First-principles data

PBEsol gives the (100) surface of BaRuGa3 in Pm-3m a work function of 2.88 eV.

r2SCAN+rVV10 predicts that Zn2SbI in I-42d has a density of 5.18 g/cm³, an energy above competing phases of 41 meV/atom and a cohesive energy of 2.12 eV/atom.

band alignment in G0W0 (on r2SCAN's bands) predicts that a (11-20)-oriented surface of cadmium aluminum bismuth telluride CdAlBiTe in #160 has an ionisation energy by G0W0 of 5.41 eV, an electron affinity by G0W0 of 4.62 eV, a margin for making hydrogen at pH 7 by G0W0 of -0.59 eV, a margin for making oxygen at pH 7 by G0W0 of 0.15 eV and a limiting margin for splitting neutral water by G0W0 at the most stable face of -0.59 eV.

r2SCAN+rVV10 predicts that the copper hafnium telluride Cu4HfTe4 in #160 has a magnetic moment of 0.00 μB per atom.